TPSS predicts that monoclinic ordered ZrS0.25Se1.75 (C2, no. 5) has a computed direct band gap of 1.766 eV.
r2SCAN predicts that wurtzite ZnS (P63mc) (started as wurtzite) has a static dielectric constant of 8.4. In the lab, ZnS (phase not stated) shows a static permittivity of 8.3 (300 K).
PBE predicts that trigonal ordered Sn0.5Si0.5C (P3m1, no. 156) (P3m1 configuration, 12% heteroatomic pairs) has a formation energy from the elements of 0.43 eV atom⁻¹.
MACE-MPA-0 (machine-learned potential) gives tetragonal Pb2HfNbO6 (P4/mmm, no. 123) a lowest zone-center optical phonon frequency (negative if imaginary) of -66.83 cm⁻¹.
SCAN gives cubic Cs2LiBiBr6 (Fm-3m, no. 225) an effective mass of electrons of 0.51 m0.
PW91 gives FeNiB2 (Amm2) (-1% biaxial strain in the (001) plane) an average DOS within approximately ±0.2 eV of the Fermi level of 0.427 states/eV per atom, an average Fermi velocity of 3.208 10⁵ m/s, a spin polarisation in the vicinity of the Fermi level of 7.55 % and a maximum atom-resolved spin moment of 0.988 μ_B.
PBE predicts that monoclinic ordered Ge2.5Sn0.5N4 (Pm, no. 6) (-1% equibiaxial strain in (100)) has a unit-cell parameter a of 8.217 Å, a b of 3.139 Å, a unit-cell parameter c of 8.201 Å, a mass density of 5.317 g/cm^3, a mean nearest-neighbor separation of 1.861 Å and a shortest Sn–X distance (X in the first shell) of 1.976 Å.
PBE predicts that monoclinic Pr3Mn9Ga2Ge3 (Pm, no. 6) has a mean atomic volume of 17.5 Å³/atom.
revPBE gives hexagonal IrNiSi (P6_3/mmc, no. 194) a mean atomic volume of 12.5 Å³/atom.
HSE06@PBE predicts that monoclinic GeSiAs2Cl2 (C2, no. 5) (+2.25% biaxial strain parallel to (001), zero out-of-plane strain) has a computed direct band gap of 1.861 eV.
PBE gives MnFe3 (Pm-3m) (+1% biaxial strain in the (001) plane) (remark: doubtful) a lowest zone-center optical phonon frequency (negative if imaginary) of 142.2 cm⁻¹.
PBE predicts that layered hexagonal AlN has a lowest zone-center optical phonon frequency (negative if imaginary) of 204.0 cm⁻¹, a one-third of the trace of the high-frequency dielectric tensor of 4.673, an orientationally averaged refractive index in the long-wavelength limit of 2.162 and a signed birefringence (nε − nω) of 0.112. When AlN (P63mc) is measured, the electronic permittivity is 4.6 and the refractive index is 2.2.